First-principles data

La2CoCu (P4/mmm) / r²SCAN / field gradient Vzz (La): -1.35 ×10²¹ V/m² / field gradient's asymmetry (La): 0.00 / quadrupole coupling size (La): 6.71 MHz / highest NQR line (La): 1.44 MHz / field gradient Vzz (Co): -0.40 ×10²¹ V/m² / field gradient's asymmetry (Co): 0.00
monoclinic C30H30Fe2N6O11 (C2) / r²SCAN+rVV10 / field gradient Vzz (Fe): -8.10 ×10²¹ V/m² / field gradient's asymmetry (Fe): 0.49
tetragonal WCrSi2 (P4mm) / r²SCAN / field gradient Vzz (W): 0.15 ×10²¹ V/m² / field gradient's asymmetry (W): 0.00 / field gradient Vzz (Cr): -2.61 ×10²¹ V/m² / field gradient's asymmetry (Cr): 0.00 / quadrupole coupling size (Cr): 9.48 MHz / highest NQR line (Cr): 4.74 MHz
Ba2Ag5Al4Ge (Amm2) / r²SCAN / field gradient Vzz (Al): -1.52 ×10²¹ V/m² / field gradient's asymmetry (Al): 0.98 / quadrupole coupling size (Al): 5.37 MHz / highest NQR line (Al): 1.43 MHz / field gradient Vzz (Ge): -6.30 ×10²¹ V/m² / field gradient's asymmetry (Ge): 0.06
rhombohedral Na5Li3Cl8 (R-3m) / r²SCAN / field gradient Vzz (Li): 0.015 ×10²¹ V/m² / field gradient's asymmetry (Li): 0.98 / quadrupole coupling size (Li): 0.014 MHz / highest NQR line (Li): 0.008 MHz
monoclinic Co2Si(P2O7)2 (C2/c) / r²SCAN+U / field gradient Vzz (Co): 9.26 ×10²¹ V/m² / field gradient's asymmetry (Co): 0.41 / quadrupole coupling size (Co): 94.1 MHz / highest NQR line (Co): 19.8 MHz / field gradient Vzz (Si): -1.30 ×10²¹ V/m² / field gradient's asymmetry (Si): 0.43
hexagonal Sr3AlN3 (P6_3/m) / r²SCAN / field gradient Vzz (Sr): 12.0 ×10²¹ V/m² / field gradient's asymmetry (Sr): 0.08 / quadrupole coupling size (Sr): 88.9 MHz / highest NQR line (Sr): 14.8 MHz / field gradient Vzz (Al): 6.95 ×10²¹ V/m² / field gradient's asymmetry (Al): 0.00
TiAgIn (Cmcm) / r²SCAN / field gradient Vzz (In): -11.2 ×10²¹ V/m² / field gradient's asymmetry (In): 0.83 / quadrupole coupling size (In): 208 MHz / highest NQR line (In): 32.7 MHz